Simulation summary

When tetragonal HfAlPd₆ [P4/mmm, #123] is calculated with HSE, the density of states within about 0.4 eV of the Fermi level is 0.319 states/eV per atom.
We ran B1WC on monoclinic Na₃TaF₈ (sodium octafluorotantalate) [C2/c, #15] ((100) plane strained biaxially by +2%, remaining dimensions unchanged) and found that its theoretical band gap is 6.74 eV.
We ran GW (G0W0@PBE) on monoclinic Cd₄GeSiO₈ [P2/m, #10] and found that its theoretical band gap is 1.84 eV.
We ran r²SCAN on orthorhombic Sr₄PdAu₃ [Pmm2, #25] (uniaxial strain ε = +0.75% along [001]) (remark: doubtful) and found that its density of states within about 0.2 eV of the Fermi level is 0.471 states/eV per atom.